Computed values

| crystal | case | functional | remark | shortest adsorbate–surface Mo–N distance (Mo of the adsorbate, N of the surface) [Å] | shortest adsorbate–surface Cl–H distance (Cl of the adsorbate, H of the surface) [Å] | maximum fractional increase in the molecule's Mo-Cl bond length upon adsorption [%] | net charge of the adsorbed molecule by Bader charge analysis [e] |
|---|---|---|---|---|---|---|---|
| a-Si3N4 with 4.3 NH2/nm² and 4.3 NH/nm² | MoCl5 adsorbed, simulation cell cross-section 1.16 nm² | r2SCAN+rVV10 | includes a surface proton's move; one patch of a glass that a learned potential made; the slab has a lower form | 1.88 | 2.08 | 10 | -0.68 |